## magnesium aluminate [#74]
r2SCAN results
occupation n_3p per Al atom: 0.7
mean energy of the filled aluminum 3p states measured from the valence band edge: -3.62 eV
occupation n_2p per O atom: 5.3
mean energy of the filled oxygen 2p states measured from the valence band edge: -2.34 eV

## La2Co3Al9 [#15]
r2SCAN results
occupation n_5d per La atom: 2.7
centre of gravity of the occupied La 5d states with respect to the Fermi energy: -2.26 eV
occupation n_4f per La atom: 0.2
centre of gravity of the occupied La 4f states with respect to the Fermi energy: -1.44 eV
occupation n_3d per Co atom: 8.0
centre of gravity of the occupied Co 3d states with respect to the Fermi energy: -1.27 eV

## SrFeGe [#129]
r2SCAN+rVV10 results
bare plasma frequency ω_pl: 0.58 eV
Fermi velocity v_F (rms): 2.32 ×10⁵ m/s
bulk resistivity × electron mean free path: 388 ×10⁻¹⁶ Ω m²
minimum plasma energy ħω_p: 0.26 eV
maximum plasma energy ħω_p: 0.69 eV
resistivity–mean free path product along the best axis: 286 ×10⁻¹⁶ Ω m²

## La2YIr2 [#127]
r2SCAN results
computed energy gap including spin-orbit interaction: 0.00 eV

## MnNi3Pt12 [#123]
r2SCAN results
mean Mn Bader volume: 9.4 Å³
mean Ni Bader volume: 9.9 Å³
mean Pt Bader volume: 16.0 Å³

## Sr2PdPt4Sb3 [#115]
r2SCAN results
mean atomic volume: 22.4 Å³/atom

## Sr3Zn4Al2 [C2/m]
r2SCAN results
mean atomic volume: 25.0 Å³/atom

## MgZrCoPt [#216]
r2SCAN results
free-carrier plasma energy without interband screening: 3.85 eV
lowest plasmon excitation energy: 13.96 eV
solar energy absorption of an opaque layer: 48 %
VLT (10 nm film): 21 %
mean interband ε″ (800–2500 nm): 20

## hydrogen silsesquioxane [#148]
r2SCAN with spin–orbit coupling results
spin-orbit-induced spin splitting in the valence band: 0.00 meV
valence-band spin-splitting coefficient α: 0.00 eV Å
conduction-electron spin splitting: 0.00 meV
spin-splitting coefficient α for conduction electrons: 0.00 eV Å

## Li3PoO3(OH) [#11]
r2SCAN+rVV10 results
shortest O–H bond length: 0.97 Å
shortest Li–O bond length: 1.91 Å
shortest Po–O bond length: 1.99 Å

## Y6As3P2S [C2/m]
r2SCAN results
stiffness matrix element C46: -8.7 GPa

## Sr3MgRu2O9 [#164]
r2SCAN results
m*_DOS (electrons): 6.1 m_e
effective density of states in the conduction band at room temperature: 3.8e+20 cm^-3
E(next same-spin CB) − E(lowest CB): 0.17 eV
hole mass: 3.0 m_e
effective hole mass for density of states calculations: 11 m_e
valence band effective density of states N_v at room temperature: 9.2e+20 cm^-3

## La2Pt6Al [#164]
r2SCAN results
ε_2^inter(0.5 eV): 29
ε_2^inter(0.75 eV): 41
ε_2^inter(1 eV): 26
ε_2^inter(1.25 eV): 22
ε_2^inter(1.5 eV): 23
ε_2^inter(2 eV): 26

## CPO-27-Ni (C8H2Ni2O6)
r2SCAN+rVV10 results
shortest H–C bond length: 1.08 Å
shortest C–O bond length: 1.26 Å
nearest-neighbour spacing d(C–C): 1.39 Å
shortest Ni–O bond length: 1.97 Å

## Mg3Pt2 [#12]
r2SCAN results
optical absorption per unit volume of a small spherical particle in water between 400 and 700 nm: 21 μm²/μm³
optical absorption per unit volume of a small spherical particle in water between 700 and 1350 nm: 3.0 μm²/μm³

## La2RuAu3Al4 [P-4m2]
r2SCAN results
ε_2^inter(3 eV): 8.7
ε_2^inter(5 eV): 6.9